formula, symmetry, system, theory, remark, calculated smallest direct gap [eV], lab value
HfZr₃O₈, "P4̄m2, #115", "-3% [110] uniaxial strain, lateral dimensions fixed", GW (G0W0 from PBE), -, 5.710, -
YSb₂BN₄, "Cm, #8", pressurized to 6 GPa, HSE06@PBE, -, 1.145, -
Bi₂Te₂Se, -, "atomically thin sheet, in-plane strain: -1%, biaxial", LDA+SOC, -, 0.490, -
Zn₂SSe, "R3m, #160", under uniaxial strain of +1.5% in the [11̄00] direction, PBE, -, 1.302, -
BiSbSeTe2, Pm, +1.5% shear strain between [010] and [100], PBE+D3(BJ), doubtful: the gap is so narrow that the bands may be crossed or inverted, 0.121, -
SnC, P3m1, -, r2SCAN, -, 1.040, -
3C-SiC, "F4̄3m, #216", (111) plane strained biaxially by -3%, GW (G0W0 from PBE), -, 5.409, "unstrained SiC (3C, F-43m): smallest direct gap = 6.0 eV (298 K)"
Mg₂Cd₄Se₃Te₃, "P3m1, #156", pressurized to 3 GPa, GLLB-SC, -, 1.472, -